[DFT (r2SCAN)] SrSnTe2 [No. 12]: bulk modulus = 39 GPa
[DFT-PBEsol] B9C2N9 [No. 160]: bulk modulus = 390 GPa
[DFT (r2SCAN)] MgNi3B2 [No. 66]: bulk modulus = 205 GPa
[DFT (r2SCAN)] ZrV2O7 [No. 15]: bulk modulus = 38 GPa [observed: ZrV2O7 (β): bulk modulus = 20.8 GPa]